DFT results

Calculations on a Ga atom (with a share of the trapped electrons; neighbours O at 1.83, 1.89 and 1.91 Å; nearest metal In at 2.66 Å; 1.68 Å from the defect) at an O vacancy (charge 0; the missing O was bonded to 1 In, 1 Ga and 1 Zn; nearest metals In at 1.6 Å, Ga at 1.7 Å, Zn at 2.2 Å, Zn at 3.0 Å and Ga at 3.6 Å) in am-InGaZnO₄ with r²SCAN (remark: not checked against measurements; a learned potential made the glass; with the core hole its sign may differ) yield an initial-state Ga 1s core-level binding energy shift relative to the Ga average in the defect-free film of 0.53 eV and a change in the atom's initial-state Ga 1s binding energy on introducing the defect of 0.44 eV. Calculations on the surface reaction TiCl₄(ads) + H(ads) → TiCl₃(ads) + HCl(ads) on Si-terminated TiSi(210) (lattice parameters b < c < a) with harmonic transition-state theory on optB88-vdW//rev-vdW-DF2 (remark: the same calculation in rev-vdW-DF2 missed its lab check on barriers) yield a 200 °C forward rate constant per site at unit coverages, log10(k/s⁻¹) of -2.0, a 300 °C forward rate constant per site at unit coverages, log10(k/s⁻¹) of 0.7, a 400 °C forward rate constant per site at unit coverages, log10(k/s⁻¹) of 2.6 and a log10 of the reverse reaction rate per site in s⁻¹ at unit coverages and 300 °C of 9.3. With LC-ωPBE-D3(BJ)/SMD//B3LYP-D4, we obtain for the Si–N scission of a water-solvated silicon nitride cluster (Si(NH₂)F₂-NH₂) by HF in combination with the H₃O⁺ cation (3 more waters included explicitly, 1 mol dm⁻³ etchant with its components already associated, proceeds associatively) (remark: this method missed its lab check; in ωB97M-V/SMD it lies below a neighboring minimum, so is no barrier from that side) an activation free energy ΔG‡ from the isolated reactants to TS1 at 25 °C (H transfer with formation of the Si-F bond) of 14.8 kJ/mol, a relative free energy of the second transition structure (H transfer) at 25 °C, with the sum of the isolated reactants set to zero of -61.0 kJ/mol and a G(TS4) − G(separated reactants) for H transfer at 25 °C of -127.9 kJ/mol. With RPBE//r2SCAN+rVV10, we obtain for the reaction Zn(acac)* + F* + Hacac(g) → Zn(acac)2* + HF(g) at a top Zn atom (originally bonded to 4 F and 1 O) on surface-fluorinated wurtzite ZnO(101̄0), θ(F) = 11.9 nm⁻² (in-plane supercell area: 1.34 nm2) (remark: not checked against measurements; crowded by its periodic images; the surface is metastable, as it has a lower form) a ligand-uptake reaction energy of 1.20 eV. Calculations on a vacant Al site in monoclinic AlAu (space group P2₁/m, no. 11) (the 2e Al site whose nearest neighbor is Au at 2.59 Å, cell with β = 92°) with PBEsol + dilute-defect thermodynamics (remark: not checked against measurements) yield a low-temperature effective formation energy at exact stoichiometry of 0.88 eV. With r2SCAN+rVV10, we obtain for the reaction O-H* + MoCl5 → O-MoCl4* + HCl at a full inhibitor layer of ethanol (bound by EtOH + OH* → C2H5O* + H2O; 3.4 per nm²) on amorphous MoO₃ surface bearing 4.1 OH groups per square nanometer, a model of the native oxide on Mo metal (1.46 nm² periodic slab model) (remark: not checked against measurements; from a constrained structure, not a true saddle; one patch of a glass that a learned potential made; the products lie above the transition state) an apparent barrier (transition state vs. separated reactants) of -0.60 eV and an inhibitor-induced shift in transition-state energy (inhibited minus uninhibited surface, each at its best site) of -0.31 eV. Calculations on the dissociation of adsorbed Al(C₂H₅)(CH₃) into adsorbed Al(C₂H₅) and CH₃ on the Al-terminated Al₃Ta(110) surface with harmonic transition-state theory on r2SCAN+rVV10//rev-vdW-DF2 (remark: the same calculation in rev-vdW-DF2 missed its lab check on barriers; the saddle has no imaginary mode on a rigid slab) yield a log10 kf(200 °C) in s⁻¹ of 7.8, a log10 kf(300 °C) in s⁻¹ of 8.5, a log10 kf(400 °C) in s⁻¹ of 9.0 and a log10 of the reverse reaction rate per site in s⁻¹ at unit coverages and 300 °C of 11.0. Calculations on the gas-phase dissociative ionization e⁻ + GeH3(NMe2) → GeH3 + NMe2⁺ + 2 e⁻ with B2GP-PLYP-D3(BJ)//ωB97X-D3(BJ) (remark: not checked against measurements; a ground state's spin is unsure; the ion is taken intact, though it has a lower isomer) yield a 0 K thermochemical limit for the reaction of 11.87 eV. With RPBE//rev-vdW-DF2, we obtain for SiClI₂* dissociation to SiClI* + I* on Si-terminated PtSi(011) (cell axes ordered b < a < c) (remark: not checked against measurements; a bond is so stretched that an adsorbate may be little more than its pieces) a ΔE_rxn (species adsorbed separately) of -0.33 eV. Calculations on gaseous LaCl2(NCO) (name: dichloro(isocyanato)lanthanum) with binary-encounter-Bethe (BEB) theory on Hartree-Fock orbitals with an ωB97M-V threshold (remark: not checked against measurements; Hartree-Fock's electronic state may differ from DFT's) yield an electron-impact ionization rate constant (Maxwellian EEDF, Te = 2 eV) of 2.5e-16 m³/s, an electron-impact ionization rate constant (Maxwellian EEDF, Te = 3 eV) of 2.5e-15 m³/s, an electron-impact ionization rate constant (Maxwellian EEDF, Te = 5 eV) of 1.8e-14 m³/s and an electron-impact ionization rate constant (Maxwellian EEDF, Te = 10 eV) of 9.9e-14 m³/s. Calculations on the etch step (*Si)3SiF + H2O(g) → (*Si)2SiF(OH) + *SiH (H2O breaking the Si-Si back bond) on (111) surface of silicon with one H atop every top-layer Si atom (in-plane supercell area: 1.15 nm2) with RPBE//r2SCAN+rVV10 (remark: r2SCAN+rVV10 missed its lab check on barriers) yield an activation energy from the adsorbed state of 1.99 eV, an energy of the transition state relative to the isolated reactants of 1.99 eV and an activation energy of the reverse reaction of 1.59 eV. With ωB97M-V/SMD//B3LYP-D4 with no outer waters, we obtain for the [Au(S₂O₃)(H₂O)]⁻ anion in water (linear, singlet, ligand bound by 1 S; ligand, in any protonation state: thiosulfate) a Wiberg index of the gold–sulfur bond to the ligand of 0.64 and a Wiberg bond index between gold and the aqua ligand of 0.21. With RPBE-D3//r2SCAN+rVV10, we obtain for SiH2(NEt2)2 adsorbed on hydroxylated anatase TiO2(001), with 4.7 terminal OH per nm² (intact molecule, surface coverage 0.39 nm^-2) (remark: not checked against measurements; the real surface's reconstruction is left out; at best metastable, as a reacted form is lower in r2SCAN+rVV10) an Ead (negative values indicate attraction to the surface) of -0.96 eV. With harmonic transition-state theory on rev-vdW-DF2, we obtain for CH₂CNHC* dissociation to CH₂CNC* + H* at the (111) surface of nickel (remark: this method missed its lab check on barriers) a log10 kf(200 °C) in s⁻¹ of 2.4, a log10 kf(300 °C) in s⁻¹ of 4.3, a log10 kf(400 °C) in s⁻¹ of 5.6 and a log10 of the reverse reaction rate per site in s⁻¹ at unit coverages and 300 °C of 2.4. Calculations on gaseous Al(SiCl3)F2 with ωB97X-D3(BJ) yield a magnitude of the dipole moment of 0.38 D. Calculations on F on O's site in amorphous In-Ga-Zn oxide (In:Ga:Zn = 2:1:1) (at an O site originally bonded to Ga at 1.83 Å, Ga at 1.84 Å, Zn at 2.03 Å, Fermi level at the conduction band minimum, against ½F2 and ½O2) with DD-PBE0 (remark: a learned potential made the glass; not checked against measurements; one site in one model) yield an energy required to form the defect in charge state +1 of -0.61 eV.